Simulation summary

HSE06 hybrid DFT run on Ba4 Bi2 O1 (space group I4mm, #107) finished: hole Fermi surface complexity factor (HSE06) = 2.0, m_h* in the lightest direction (HSE06) = 0.12 m0, HSE06 hole effective mass along the heaviest direction = 2.27 m0, smallest HSE06 direct gap between the top two valence bands near the band edge = 0.41 eV, assured hole Fermi surface complexity factor (HSE06) = 2.0, assured hole density-of-states effective mass (HSE06) = 0.27 m0
HSE06 hybrid DFT run on chalcopyrite CdSiAs2 (space group I-42d) finished: hole Fermi surface complexity factor (HSE06) = 1.0, m_h* in the lightest direction (HSE06) = 0.18 m0, HSE06 hole effective mass along the heaviest direction = 0.43 m0, smallest HSE06 direct gap between the top two valence bands near the band edge = 0.21 eV, assured hole Fermi surface complexity factor (HSE06) = 1.0, assured hole density-of-states effective mass (HSE06) = 0.29 m0